DFT results

| Crystal | Symmetry | Functional | Result |
|---|---|---|---|
| C5H4CuN2O4 | P21/c | r2SCAN+rVV10 | avg. Bader vol. (Cu) 9.7 Å^3; avg. Bader vol. (C) 7.9 Å^3; avg. Bader vol. (O) 14.8 Å^3; avg. Bader vol. (N) 14.4 Å^3; avg. Bader vol. (H) 4.7 Å^3 |
| CoRuIr2 | I4/mmm | DFT (r2SCAN) | Co–Ru nearest-neighbor distance 2.66 Å; shortest Ir–Ir bond length 2.66 Å |
| Ca2Pd3PtSn4 | P-4m2 | DFT (r2SCAN) | DOS at EF with SOC 0.42 per eV per atom |
| C4H2O4Pb | P2_1/c | r2SCAN+rVV10 | Pb 6s electron count per atom (filled states) 1.9; lead 6s band centre (filled states only, valence band top at zero) -5.02 eV; Pb 6p electron count per atom (filled states) 0.9; lead 6p band centre (filled states only, valence band top at zero) -3.49 eV; H 1s electron count per atom (filled states) 0.7; hydrogen 1s band centre (filled states only, valence band top at zero) -5.50 eV |
| AgAu6Zn2 | P-62m | DFT (r2SCAN) | CIELAB lightness 87; colour parameter a* -2; CIE b* 12; C* 12 |
| C20H22N4O6 | P-1 | r2SCAN+rVV10 | me* at 21° from [1−10] 3.5 mₑ; me* at 13° from [110] 20 mₑ |
| La5Mg8Sn8 | C2/m | DFT (r2SCAN) | La 5d partial density of states at the Fermi level per eV per La atom 0.81; La 4f partial density of states at the Fermi level per eV per La atom 0.068; Sn 5s partial density of states at the Fermi level per eV per Sn atom 0.009; Sn 5p partial density of states at the Fermi level per eV per Sn atom 0.16 |
| MgRu2As2 | I4/mmm | DFT (r2SCAN) | avg. Bader vol. (Mg) 7.1 Å^3; avg. Bader vol. (Ru) 20.1 Å^3; avg. Bader vol. (As) 18.9 Å^3 |
| CuCo2F6 | P4_2/mnm | r2SCAN+U | atomic volume 11.5 Å³ per atom |
| ordered PbZr0.8Ti0.2O3 | P1 | r2SCAN+SOC | VB spin splitting 11 meV; valence-band spin-splitting coefficient α 0.29 eV Å; magnitude of the conduction-band spin splitting 0.00 meV |
| CaSnF4 | P4/mmm | DFT (r2SCAN) | enthalpy of formation -3.24 eV per atom |
| HoVB4 | Pbam | DFT (r2SCAN) | bulk elastic modulus 219 GPa |
| Na5ReO6 | C2/m | r2SCAN shifted to the HSE06 gap | refractive index in the long-wavelength limit 2.00; ε∞ 3.98; RI at 589 nm 2.09; Δn(λ → ∞) 0.028; birefringence (λ = 589 nm) 0.031; νd 14 |
| Zr2ZnGa | P4/mmm | DFT (r2SCAN) | volume-normalised absorption cross-section of a small spherical particle in water over 400–700 nm 15 μm²/μm³; volume-normalised absorption cross-section of a small spherical particle in water over 700–1350 nm 5.9 μm²/μm³ |
| Cu2Sb2Se5 | C2/m | r2SCAN+rVV10 | ε″ (interband, 3 eV) 14; ε″ (interband, 5 eV) 6.5 |
| kappa-phase Hf9Mo4P | - | DFT (r2SCAN) | DOS at EF with SOC 0.58 per eV per atom |
| Rb3Mn2F7 | I4/mmm | r2SCAN+U | average spin moment ms per Mn site including the moments it induces 5 μB |
| HfP2Se6 | Fdd2 | r2SCAN+rVV10 | m*_DOS (electrons) 1.6 mₑ; electron effective density of states (Nc) at 300 K 5.2e+19 cm^-3; energy offset of the second conduction band from the first 0.15 eV; hole effective mass mh* 1.9 mₑ; density of states effective mass of holes 4.4 mₑ; hole effective density of states (Nv) at 300 K 2.3e+20 cm^-3 |
| La2NiAg3 | Pmm2 | DFT (r2SCAN) | volume-normalised absorption cross-section of a small spherical particle in water over 400–700 nm 25 μm²/μm³; volume-normalised absorption cross-section of a small spherical particle in water over 700–1350 nm 5.4 μm²/μm³ |
| TiTa6C3S6 | C2/m | DFT (r2SCAN) | titanium site moment 1.01 μB |
| AuSi | C2/m | DFT (r2SCAN) | principal component of the electric field gradient at the silicon site -1.69 ×10²¹ V/m²; Si-site field-gradient asymmetry parameter 0.02 |
| Mg2ZnIn3 | Cm | DFT (r2SCAN) | Zn 3d electron count per atom (filled states) 10; centre of gravity of the occupied Zn 3d states with respect to the Fermi energy -7.69 eV; In 5s electron count per atom (filled states) 1.4; centre of gravity of the occupied In 5s states with respect to the Fermi energy -5.40 eV; In 5p electron count per atom (filled states) 2.6; centre of gravity of the occupied In 5p states with respect to the Fermi energy -3.19 eV |
| Sc6MgRu5 | Immm | DFT (r2SCAN) | resistivity × MFP, worst axis 14.1 ×10⁻¹⁶ Ω m² |
| Rb5Hg3F12 | P-62m | DFT (r2SCAN) | Rb 4p electron count per atom (filled states) 6.0; centre of gravity of the occupied Rb 4p states with respect to the Fermi energy -8.05 eV; Hg 5d electron count per atom (filled states) 9.8; centre of gravity of the occupied Hg 5d states with respect to the Fermi energy -4.37 eV; F 2p electron count per atom (filled states) 5.7; centre of gravity of the occupied F 2p states with respect to the Fermi energy -2.21 eV |